Simulation summary

We ran DFT (LDA) on FePt2Ni (space group P4/mmm) and found that its atomic orbital magnetic moment (most magnetic element) is 0.091 Bohr magnetons.
When MoMnFeZn (space group F-43m) is calculated with vdW-DF2, the atomic orbital magnetic moment (most magnetic element) is 0.019 Bohr magnetons.
When TiCrAl6 (space group P4/mmm) is calculated with DFT-r2SCAN (remark: doubtful), the atomic orbital magnetic moment (most magnetic element) is -0.003 Bohr magnetons.
When zinc-blende manganese monotelluride (-0.75% (111) biaxial strain) is calculated with DFT-PBEsol, the atomic orbital magnetic moment (most magnetic element) is 0.032 Bohr magnetons, the strain energy is 0.624 meV/atom and the average in-plane stress (σ_xx + σ_yy)/2 (tensile > 0) is -0.383 GPa.
When bcc elemental iron (uniaxial strain ∥ [111]: -2.4%, transverse dimensions constant) is calculated with DFT (LDA), the atomic orbital magnetic moment (most magnetic element) is 0.054 Bohr magnetons, the strain energy is 10.49 meV/atom and the axial stress under uniaxial loading (tensile positive) is -12.98 GPa.
When Pd6NiBi (space group P4/mmm) (-1% axial strain in the [001] direction) is calculated with DFT-r2SCAN (remark: doubtful), the atomic orbital magnetic moment (most magnetic element) is 0.062 Bohr magnetons, the strain energy is 0.179 meV/atom and the axial stress under uniaxial loading (tensile positive) is -0.512 GPa.
We ran DFT-PBEsol on FeCo2Ge (space group P4/mmm) (-1.6% (001) biaxial strain) and found that its atomic orbital magnetic moment (most magnetic element) is 0.066 Bohr magnetons, its strain energy is 2.168 meV/atom and its average in-plane stress (σ_xx + σ_yy)/2 (tensile > 0) is -1.363 GPa.
When Fe3Pd (space group Cmmm) is calculated with DFT-PBEsol, the atomic orbital magnetic moment (most magnetic element) is 0.061 Bohr magnetons.
When TaRhCoPt (space group Pmmm) (+0.5% uniaxial strain along [001]) is calculated with DFT-PBEsol, the atomic orbital magnetic moment (most magnetic element) is 0.001 Bohr magnetons, the strain energy is 0.293 meV/atom and the axial stress under uniaxial loading (tensile positive) is 1.466 GPa.
When VFeCoGa (space group F-43m) (+1.6% axial strain in the [001] direction) is calculated with DFT-PBEsol, the atomic orbital magnetic moment (most magnetic element) is 0.003 Bohr magnetons, the strain energy is 0.630 meV/atom and the axial stress under uniaxial loading (tensile positive) is 1.087 GPa.
When LaCo (space group P6_3/mmc) is calculated with DFT-PBEsol, the atomic orbital magnetic moment (most magnetic element) is 0.028 Bohr magnetons.
When triiron aluminide (space group Fm-3m) (+1% (111) biaxial strain) is calculated with DFT-r2SCAN (remark: doubtful), the atomic orbital magnetic moment (most magnetic element) is 0.049 Bohr magnetons, the strain energy is 1.476 meV/atom and the average in-plane stress (σ_xx + σ_yy)/2 (tensile > 0) is 2.354 GPa.
We ran DFT (LDA) on CrFe2Pt (space group I-4m2) (remark: doubtful) and found that its atomic orbital magnetic moment (most magnetic element) is 0.067 Bohr magnetons.
When FeGe2 (space group I4/mcm) is calculated with DFT-r2SCAN (remark: doubtful), the atomic orbital magnetic moment (most magnetic element) is 0.027 Bohr magnetons.
We ran DFT-PBEsol on full-Heusler MnPd2Sn and found that its atomic orbital magnetic moment (most magnetic element) is 0.012 Bohr magnetons.
We ran DFT-r2SCAN on Mn4GeC2As (space group P-6m2) (remark: doubtful) and found that its atomic orbital magnetic moment (most magnetic element) is 0.008 Bohr magnetons.
When CoCu2 (space group P-3m1) (+1.5% (0001) biaxial strain) is calculated with DFT-PBEsol, the atomic orbital magnetic moment (most magnetic element) is 0.072 Bohr magnetons, the strain energy is 5.622 meV/atom and the average in-plane stress (σ_xx + σ_yy)/2 (tensile > 0) is 5.372 GPa.
When MnNiGa (space group P6_3/mmc) is calculated with DFT-r2SCAN (remark: doubtful), the atomic orbital magnetic moment (most magnetic element) is 0.006 Bohr magnetons.
When Mg3MnO4 (space group Pmmm) is calculated with DFT-PBEsol, the atomic orbital magnetic moment (most magnetic element) is -0.001 Bohr magnetons, the Voigt-Reuss-Hill Poisson ratio ν_VRH is 0.240, the polycrystalline P-wave velocity is 8.490 km s⁻¹, the transverse wave speed c_T in a polycrystalline solid is 4.967 km s⁻¹ and the θ_D from the mean sound velocity is 769.9 K.
We ran DFT-PBEsol on L12 CrPt3 (space group Pm-3m) (-3% biaxial strain in the (110) plane) and found that its atomic orbital magnetic moment (most magnetic element) is 0.110 Bohr magnetons, its strain energy is 36.57 meV/atom and its average in-plane stress (σ_xx + σ_yy)/2 (tensile > 0) is -13.09 GPa.
When IrCo3 (space group Imm2) is calculated with DFT-PBEsol, the atomic orbital magnetic moment (most magnetic element) is 0.081 Bohr magnetons.
We ran DFT-r2SCAN on MnNiSn (space group P6_3/mmc) (constrained to the MnNiGe lattice) (remark: doubtful) and found that its atomic orbital magnetic moment (most magnetic element) is 0.009 Bohr magnetons.
When L10 FeNi2Ga is calculated with DFT-PBEsol, the atomic orbital magnetic moment (most magnetic element) is 0.059 Bohr magnetons.
When CaCoSb2 (space group P4/nmm) (under an applied pressure of 4 GPa) is calculated with DFT-r2SCAN (remark: doubtful), the atomic orbital magnetic moment (most magnetic element) is 0.044 Bohr magnetons.